Calculated properties

With r2SCAN meta-GGA, we obtain for a substitutional Sc impurity at the Ga site in zinc-blende gallium monophosphide (space group F-43m, #216) (charge 0, atom: P with 3 Ga at 2.35 Å and 1 Sc at 2.51 Å, 2.5 Å from the defect) a Bader charge of P (ground state) of -1.03 e and a change in the Bader charge of P (from the perfect crystal) of -0.23 e.
Calculations on an O atom (of a hydroxyl; neighbours Ga at 1.90 Å (which has 3 O), Ga at 1.97 Å (5 O); H at 0.968 Å; 0.97 Å from the defect) at interstitial H (charge -1; as a hydroxyl; nearest metals Ga at 2.4 Å, Ga at 2.5 Å, Zn at 2.8 Å, Ga at 2.9 Å and Ga at 3.0 Å) in amorphous Ga-Zn oxide (Ga:Zn = 5:1) with r2SCAN meta-GGA (remark: not checked against measurements; a learned potential made the glass; metals trap two of the electrons; includes a lasting rearrangement of the glass; without the cell's charged background, about 0.2 eV higher per unit of positive charge; with the core hole its sign may differ) yield an initial-state O 1s binding-energy shift (relative to its element's mean in the defect-free film) of 0.32 eV and an initial-state O 1s binding-energy shift (relative to the same atom without the defect) of 0.28 eV.
Calculations on an O atom (bonded to 2 In and 2 Ga; 3.77 Å from the defect) at interstitial H (charge +1; as a hydroxyl; nearest metals Zn at 2.4 Å, Ga at 2.6 Å, In at 2.7 Å, Ga at 2.9 Å and Ga at 3.3 Å) in amorphous 1:4:1 indium-gallium-zinc oxide with HSE06 on r2SCAN geometries (remark: such values missed their lab check; a learned potential made the glass) yield a quadrupole coupling C_Q of ¹⁷O of -1.65 MHz.
With RPBE//r2SCAN+rVV10, we obtain for the ligand transfer F* + Al(CH3)3 → CH3* + AlF(CH3)2, which hands CH3 to a top Sc atom (originally bonded to 5 F; already with 1 CH3 in place of as many F) on ScF3(100) at its fivefold site (1.62 nm² cell) (remark: not checked against measurements) an adsorption energy before reaction (negative if bound) of -0.39 eV, a reaction energy (from the separated reactants to the separated products) of 1.49 eV, a reaction energy (from the separated reactants to the adsorbed products, before desorption) of 0.49 eV and a desorption energy of the gaseous product of 1.00 eV.